Formula; Symmetry; Case; Method; Remark; Result
VRuAg2; P4/nmm; neutral V-on-Ru antisite, 32-atom cell, from the pure elements; PET-OMat-S (machine-learned potential); -; formation energy 0.69 eV
inverse Heusler Mn2CoGa; F-43m; Cr-on-Mn substitution (next to 4 Co and 4 Mn), on 1 of 16 sublattice sites; PBEsol+DMFT; -; "maximum long-time d-shell magnetic moment in the paramagnetic phase 2.616 μ_B; largest equal-time local magnetic moment of any d shell 3.002 μ_B"
(110) TiMnRhCo surface; F-43m; t_film = 8.4 Å; AM05; doubtful; magnetization M 1.04 μB/atom
ScTeSe; Cmcm; -; r2SCAN+SOC; doubtful: it includes the strain energy of another functional's geometry; formation energy per atom -1.43 eV atom⁻¹
(101) PtAu4 surface; I4/m; t_film = 6.9 Å; DFT (r2SCAN); -; "mean nearest-neighbour distance 2.764 Å; height difference between the highest and lowest nuclei in the film 5.850 Å; min. internuclear distance 2.738 Å"
trigonal barium silicide; -; Ca-on-Ba substitution, doped with 16.7% calcium; r2SCAN+D4; -; density of states within about 0.4 eV of the Fermi energy 0.251 states/eV per atom
LaY3Ga4; P4/mmm; Al-on-Ga substitution, on 1 of 16 sublattice sites; r2SCAN+rVV10+SOC; -; density of states within about 0.4 eV of the Fermi energy 0.447 states/eV per atom
Cd3Zn4O7; Cm; Al-on-Zn substitution (site 3 of 4), on 1 of 12 sublattice sites; DFT (LDA); doubtful: it includes the strain energy of another functional's geometry; substitution energy -3.58 eV
Co4Pt3Pd; P4/mmm; -; DFT (LDA); -; "density of states within about 0.4 eV of the Fermi energy 1.254 states/eV per atom; degree of spin polarisation around EF -54.28 %; maximum local spin moment 1.806 μ_B"
Pt7Ag; Fm-3m; neutral Ag vacancy, 32-atom cell; DFT (r2SCAN); -; "avg. 1NN radial relaxation around the defect (+ outward, − inward) -0.071 Å; maximum atomic displacement in the host lattice 0.071 Å"
Y3Fe4B4C3; I4/mmm; -; mBEEF; -; "density of states within about 0.4 eV of the Fermi energy 0.438 states/eV per atom; degree of spin polarisation around EF -43.76 %; maximum local spin moment 1.997 μ_B"
Li2CaPbCl6; R3; Cd-on-Li substitution (site 2 of 2), on 1 of 8 sublattice sites; MS0; -; "total spin magnetic moment of the cell 0.998 μ_B; maximum local spin moment 0.234 μ_B"
SrRh2B2; Fddd; C-on-B substitution, on 1 of 12 sublattice sites; r2SCAN+D3(BJ)-ATM; -; density of states within about 0.4 eV of the Fermi energy 0.242 states/eV per atom
(100) Sc5SnTe5 surface; C2/m; t_film = 6.1 Å; DFT (r2SCAN); -; density of states within about 0.2 eV of the Fermi energy 0.444 states/eV per atom
Au6Si; P4/mmm; Cu-on-Au substitution (site 2 of 3), on 1 of 24 sublattice sites; DFT (r2SCAN); -; substitution energy -0.01 eV
(101) tantalum diarsenide surface; I4/mmm; t_film = 9.5 Å; optB88-vdW; doubtful; density of states within about 0.2 eV of the Fermi energy 0.458 states/eV per atom
(100) Rh2CoSn surface; I4/mmm; t_film = 8.0 Å; DFT (PBEsol); -; work function 4.72 eV
Rh2CoCu2Al5; Amm2; (010) surface, 8.3 Å film; hybrid DFT (HSE06); -; "density of states within about 0.2 eV of the Fermi energy 0.275 states/eV per atom; degree of spin polarisation around EF 17.13 %; maximum local spin moment 1.602 μ_B"
aluminium oxide; Pm; neutral vacant O site (site 3 of 9), in the aluminum-rich limit, using a cell of 30 atoms; LAK; doubtful: it includes the strain energy of another functional's geometry; formation energy 1.43 eV
Sr2ZnO3; C2/c; -; r2SCAN+D3(BJ); -; formation energy per atom -2.58 eV atom⁻¹
Mg6SeS2Te3; P31m; -; DFT (r2SCAN); -; volume per atom 28.4 Å³ per atom
(110) Sr2AuBi surface; Fm-3m; t_film = 8.3 Å; DFT (r2SCAN); -; electron affinity (EA) 2.99 eV
MnNi5; -; (10-10) film, t_film ≈ 7 Å, surface ∥ parent {11-20}_hex, Pt replacing the outermost Ni; MS-B86bl; -; magnetization M 1.09 μB/atom
MgPb6S7; P-1; Te substituting for S (site 4 of 4), 1 in 14; r2SCAN+rVV10+SOC; -; "calculated max. energy gap near EF 0.568 eV; calculated energy gap between occupied and unoccupied states 0.568 eV"